Simulation summary

formula; symmetry; system; method; remark; substitution energy E_sub [eV]
LaCr2Si2C; P4/mmm, no. 123; substitutional Sb impurity at the Cr site, site fraction 1/8; r²SCAN; doubtful: it includes the strain energy of another functional's geometry; 3.16